Simulation summary

Mo1 Pt1 Se2 Te2, free-standing 2D crystal
functional: r²SCAN
remark: doubtful: a missing or small moment may come from starting with too little spin, or none
mean nearest-neighbor separation: 2.558 angstrom
thickness t measured between outermost atomic centres: 3.464 angstrom
length of lattice vector a: 3.599 angstrom
b: 6.300 angstrom
average Mo-site bond length (8 nearest neighbors): 2.747 angstrom

MgZn2-type CaLi2, on the lattice of CaMg2
functional: r²SCAN
N(E) within ~0.4 eV of EF: 0.648 states/eV per atom